At the r2SCAN+rVV10 level, SiAsTe glass (atomic ratio Si:As:Te = 23:26:51) (remark: a learned potential made the glass; this method failed its lab check; its conductivities tend to be low) shows a k$_{AF}$ (T = 600 K) of 0.120 W/(m K). At the r2SCAN+rVV10 level, amorphous Si75Zr25 oxynitride with 62% N (remark: a learned potential made the glass) shows a mass per unit volume of 3.62 g/cc.